{"formula": "Zr diffusion along the coincidence interface of Cu(111) with Ti(0001)", "case": "matched at 4:3 surface cells, rotated by 30°, Ti strained by -0.6% and -0.6%", "xc": "r2SCAN", "remark": "this method missed its lab check; an idealized interface", "substitutional Zr energy relative to the most stable Zr site there [eV]": 0.00, "excess energy of the Zr_Cu–V_Cu defect complex over the most favorable Zr state there [eV]": 0.25, "energy of the Zr interstitial/interstitialcy relative to the lowest-energy Zr configuration there [eV]": 0.72}
{"formula": "Zr diffusion along the (10-11)[1-210] symmetric tilt grain boundary in hcp Ru", "xc": "RPBE", "remark": "the same calculation in r2SCAN missed its lab check", "substitutional Zr energy relative to the most stable Zr site there [eV]": 0.00, "excess energy of the Zr_Ru–V_Ru defect complex over the most favorable Zr state there [eV]": 1.51}